First-principles data

Al(CH3)3* + RuCl4* → Al(CH3)3Cl* + RuCl3* on Ru(0001)
functional: harmonic transition-state theory on optB88-vdW//rev-vdW-DF2
remark: the same calculation in rev-vdW-DF2 missed its lab check on barriers; a bond is so stretched that an adsorbate may be little more than its pieces; only an estimate, as no saddle converged
300 °C reverse rate constant per site at unit coverages, log10(k/s⁻¹): 7.8

IGZO (P2/m), Na$_\text{i}$ migration, with its cations ordered, path: the lowest for long-range travel along one line, charge +1
functional: DFT-r2SCAN
remark: a rival form or path lies close; not checked against measurements
lowest principal component of the activation elastic dipole tensor, transition state minus the orientation average of the ground state (positive if the crystal expands): -1.1 eV
ΔP$_{2}$ (ΔP$_{1}$ ≤ ΔP$_{2}$ ≤ ΔP$_{3}$), principal values of the saddle-point elastic dipole minus the orientation-averaged ground-state dipole, positive = expansive: 5.8 eV
highest principal value of the activation elastic dipole tensor (saddle point minus orientation-averaged ground state, positive for expansion): 11.2 eV

(101)-oriented α-cristobalite SiO$_{2}$ with a single-silanol surface concentration of 4.9 × 10¹⁴ cm⁻², C atom (in C4H9AlO; bonded to H, O and 2 C) of the adsorbed product of the step O-AlMe(OiPr)* + H → O-Al(OiPr)(CH2)* + H2 (earlier: AlMe2(OiPr) monomer binds at O-H and loses Me as CH4), areal coverage of 0.61 per square nanometer
functional: PBEsol ΔSCF on r²SCAN+rVV10 geometries
remark: not checked against measurements; the product may have lower forms
C 1s CLS (zero at C attached to H, O and 2 C in gas-phase Me2AlOiPr): -0.16 eV

amorphous Al2O3 with 7.2 OH per nm², reaction [C6H6N]* + MoCl5 → Cl* + [C6H6N]MoCl4 at a full inhibitor layer of aniline (bound by aniline + OH* → C6H6N* + H2O; 4.5 per nm²), 1.11 nm² cell
functional: rev-vdW-DF2//r²SCAN+rVV10
remark: not checked against measurements; a higher saddle may lie on the way; from a constrained structure, not a true saddle; one patch of a glass that a learned potential made; the constraint may raise the top; the slab has a lower form
transition-state energy referenced to the reactants at infinite separation: 2.18 eV
surface reaction barrier starting from the adsorbed state: 2.74 eV

diamond cubic silicon (Fd$\bar{3}$m), point defect Mo$_\text{i}$
functional: DD-RSH-CAM
remark: a lower state may be missing; this method missed its lab check on levels
emission bandwidth at room temperature for electron capture by a center of charge +1: 0.17 eV

bare molybdenum(110), reaction PhSH → SPh* + H* (by S-H scission; PhSH = benzenethiol), A = 1.12 nm², P = 10 Pa
functional: transition-state theory on rev-vdW-DF2//r²SCAN+rVV10
remark: this method missed its lab check on sticking probabilities; an upper limit; no saddle was found
decadic logarithm of the reaction probability per incident molecule at 250 °C: 0.0

dinickel silicide (Pnma), bound F–vacancy pair, with the vacancy on the Si site,
functional: r²SCAN+rVV10 on rescaled r²SCAN geometries
remark: not checked against measurements
log10 of the vacancy-to-host-atom ratio at which half of the fluorine is trapped at 100 °C: -30.7
log10 of the vacancy-to-host-atom ratio at which half of the fluorine is trapped at 400 °C: -17.6
log10 of the vacancy-to-host-atom ratio at which half of the fluorine is trapped at 800 °C: -11.5

aminated m-HfO$_{2}$(001) with 3.8 bridging NH$_{2}$/nm² and 3.8 bridging OH/nm², surface Hf atom (bonded to 6 O, and to O of the adsorbate; 1.6 Å below the adsorbate-free surface's top heavy atom) beside reacted acetic acid (split into C2H3O2 (on Hf) and H (on N)), areal coverage of 0.95 per square nanometer
functional: r²SCAN ΔSCF on r²SCAN+rVV10 geometries
remark: its lab check passed, but had no case like this; the surface is metastable, as it has a lower form; its calibration, in a metal, may not carry over; other products may be lower; less sure for a transition metal in a compound
BE(Hf 4f7/2) relative to E$_{vac}$ of the surface prior to adsorption (single-line experimental calibration): 20.95 eV